Simulation summary

With DFT-PBE, we obtain for tetragonal In2TeSe (P4/mmm, no. 123) a density of states within about 0.4 eV of the Fermi energy of 0.444 states/eV per atom.